First-principles data

Compound, Symmetry, System, Functional, Remark, Substitution energy [eV]
CaZnSbH, R3m, "S substituting for Sb, 1 in 8", r2SCAN, -, -0.2
SrLaAuSTe2, Cmcm, "Na substituting for Sr, 1 in 6", r²SCAN+D3(BJ)-ATM, "doubtful: the cells may differ in a second way, such as a distortion that only some of them made, so their differences needn't come from the stated change", 2.9
Cd2OS, "Pnma, orthorhombic", "Hg_{Cd} defect (4-fold site), substitution level 1/16", PBEsol, -, 1.2
intermetallic Mn2Fe9Co5, "P4/mmm, tetragonal", "Au_{Co} defect (site 3 of 3), substitution level 1/10", PBEsol, -, 1.2